{"compound": "dissociative electron attachment to gas-phase TiCl(OH) producing TiCl⁻ and OH", "method": "PBE0-D3(BJ)//ωB97X-D3(BJ)", "remark": "not checked against measurements", "thermochemical onset at 0 K [eV]": 4.13}
{"compound": "the gas-phase dissociative electron attachment e⁻ + SnMe3(CH2tBu) → SnMe3 + CH2tBu⁻", "method": "r2SCAN-D4//ωB97X-D3(BJ)", "remark": "not checked against measurements", "thermochemical onset at 0 K [eV]": 2.62}